Simulation summary

| compound | case | theory | remark | change in vacuum-level offset upon doping (positive-polarization face minus negative-polarization face) [eV] |
|---|---|---|---|---|
| unsupported 6-cation-layer (001) slab cleaved from ferroelectric o-Hf0.5Zr0.5O2 (Pca21) | polar axis c, Hf and Zr in alternate planes, 1×2 cell, with 2 × (OH⁻ added on the positive face and H⁺ added on the negative face), doped with 1 Si for Hf per 53 Å² cell, dopants in the outermost cation layer at the polarization's negative face | r2SCAN+rVV10 | not checked against measurements; includes a lasting rearrangement of the host; sensitive to the arrangement of H | -1.35 |
| unsupported 6-cation-layer (001) slab cleaved from ferroelectric o-HfO2 (Pca21) | polar axis c, 1×2 cell, with 2 × (OH⁻ added on the positive face and H⁺ added on the negative face), doped with 1 La for Hf and 1 interstitial H per 52 Å² cell, dopants in the middle layers | LDA on r2SCAN+rVV10 geometries | not checked against measurements; sensitive to the arrangement of H; its sign can depend on which middle layer the dopants took | -1.15 |
| unsupported 6-cation-layer (001) slab cleaved from ferroelectric o-ZrO2 (Pca21) | polar axis c, 1×2 cell, with 2 × (OH⁻ added on the positive face and H⁺ added on the negative face), doped with 1 Al for Zr and 1 interstitial H per 53 Å² cell, dopants in the middle layers | PBEsol on r2SCAN+rVV10 geometries | not checked against measurements; sensitive to the arrangement of H; its sign can depend on which middle layer the dopants took | 0.13 |
| unsupported 6-cation-layer (001) slab cleaved from ferroelectric o-Hf0.5Zr0.5O2 (Pca21) | polar axis c, Hf and Zr in alternate planes, 1×2 cell, with 2 × (OH⁻ added on the positive face and H⁺ added on the negative face), doped with 1 Ge for Hf per 53 Å² cell, dopants in the outermost cation layer at the polarization's positive face | r2SCAN+rVV10 | not checked against measurements; sensitive to the arrangement of H | -0.05 |
| unsupported 6-cation-layer (001) slab cleaved from ferroelectric o-Hf0.5Zr0.5O2 (Pca21) | polar axis c, Hf and Zr in alternate planes, 1×2 cell, with 2 × (OH⁻ added on the positive face and H⁺ added on the negative face), doped with 2 Gd for Hf and 1 O vacancy per 53 Å² cell, dopants in the middle layers | LDA on r2SCAN+rVV10 geometries | not checked against measurements; the doped film is only metastable; sensitive to the arrangement of H; its sign can depend on which middle layer the dopants took | 0.20 |
| a free-standing (001) film of 6 cation layers cut from polar orthorhombic (Pca21) HfO2 | polar axis c, 1×2 cell, with 2 × (OH⁻ added on the positive face and H⁺ added on the negative face), doped with 2 Sm for Hf and 1 O vacancy per 52 Å² cell, dopants in the outermost cation layer at the polarization's negative face | r2SCAN+rVV10 | not checked against measurements; sensitive to the arrangement of H | 0.26 |